DFT results

C54 TiSi2(001) surface (space group No. 70) (slab thickness = 6.4 Å) was studied in DFT (LDA), where its density of states N(E) averaged over approximately EF ± 0.2 eV equals 0.861 states/eV per atom.

Within optB88-vdW, ordered W0.5Mo0.5Si2(100) surface (space group No. 12) (slab thickness = 15.7 Å) is found to have a density of states N(E) averaged over approximately EF ± 0.2 eV of 0.288 states/eV per atom.

Ag1 Au4 (space group No. 12) was studied in DFT-PBE, where its density of states N(E) averaged over approximately EF ± 0.2 eV equals 0.274 states/eV per atom.

As2 Ba1 Co1 Fe1(100) surface (space group No. 119) (slab thickness = 7.8 Å) was studied in optB86b-vdW (remark: doubtful), where its density of states N(E) averaged over approximately EF ± 0.2 eV equals 1.083 states/eV per atom.

Within RPBE, Ir1 O4 Ti1(010) surface (space group No. 65) (slab thickness = 9.7 Å) is found to have a density of states N(E) averaged over approximately EF ± 0.2 eV of 0.476 states/eV per atom.

Within DFT-PBEsol, Ni1 Pt1 Ru2 (space group No. 47) is found to have a density of states N(E) averaged over approximately EF ± 0.2 eV of 1.425 states/eV per atom and an avg. Fermi velocity vF of 2.994 10⁵ m/s.

Ge2 Si2 Ti1 V1(100) surface (space group No. 5) (slab thickness = 4.2 Å) was studied in DFT (LDA), where its density of states N(E) averaged over approximately EF ± 0.2 eV equals 0.590 states/eV per atom.

Within WC, a slab model of the (001) surface of C1 Ti1 (with a thickness of about 9 Å) is found to have a density of states N(E) averaged over approximately EF ± 0.2 eV of 0.172 states/eV per atom.

A slab model of the (010) surface of Ga8 Pt1 Zn1 (slab thickness of about 12 Å, indexed in the ordered cell, Ga atoms nearest the surface replaced with Si) was studied in DFT-PBE, where its density of states N(E) averaged over approximately EF ± 0.2 eV equals 0.386 states/eV per atom.

Within AM05, SnGe (space group F-43m) (remark: doubtful) is found to have a density of states N(E) averaged over approximately EF ± 0.2 eV of 0.037 states/eV per atom.

Within DFT-PBE, Co2 Ni1 Si6(11-20) surface (space group No. 164) (slab thickness = 7.6 Å) is found to have a density of states N(E) averaged over approximately EF ± 0.2 eV of 0.549 states/eV per atom.

In3 Lu1(111) surface (space group No. 221) (slab thickness = 10.4 Å) was studied in BLYP (remark: doubtful), where its density of states N(E) averaged over approximately EF ± 0.2 eV equals 0.500 states/eV per atom.

Within PBE+D3(BJ), NbSeTe (space group P-3m1) is found to have a density of states N(E) averaged over approximately EF ± 0.2 eV of 0.994 states/eV per atom.

Within DFT-r2SCAN, Au1 In1 Ni1 Sn1(11-20) surface (space group No. 156) (slab thickness = 4.1 Å) (remark: doubtful: the k-mesh, or the interpolation on it, may be too coarse) is found to have a density of states N(E) averaged over approximately EF ± 0.2 eV of 0.525 states/eV per atom.

C1 N1 Ti2(010) surface (space group No. 12) (slab thickness = 4.5 Å) was studied in DFT-PBEsol, where its density of states N(E) averaged over approximately EF ± 0.2 eV equals 0.400 states/eV per atom.

A (110) film of Ga2Cu (about 10 Å thick, with In for the outermost Ga) was studied in DFT-PBEsol, where its density of states N(E) averaged over approximately EF ± 0.2 eV equals 0.345 states/eV per atom.